First-principles data

compound & symmetry & method & formation enthalpy [eV/atom] \\
\hline
Au$_{2}$Ga$_{2}$Mg$_{2}$Sr & #166 & r2SCAN meta-GGA & -0.58 \\
CaMg4Ga2 & P42/mnm & r2SCAN meta-GGA & -0.24 \\
InSBr & P21/c & r2SCAN+rVV10 & -0.88 \\
RhW & #123 & r2SCAN meta-GGA & -0.16 \\
Au$_{3}$Ba$_{6}$F & #36 & r2SCAN meta-GGA & -1.10 \\
Ca$_{6}$RhSb$_{2}$ & #189 & r2SCAN+rVV10 & -0.79 \\
Ca$_{2}$GaGeP & #11 & r2SCAN+rVV10 & -0.85 \\
Al$_{4}$La$_{3}$Pd$_{4}$ & #71 & r2SCAN meta-GGA & -0.88 \\
AlBr$_{6}$Rb & #1 & r2SCAN+rVV10 & -1.16 \\
La3Cu2AgIn3 & P-62m & r2SCAN meta-GGA & -0.47 \\
C8H9BrN2O & P21 & r2SCAN+rVV10 & -0.13 \\
Bi$_{2}$K$_{2}$Se$_{6}$Sn & #162 & r2SCAN+rVV10 & -0.76 \\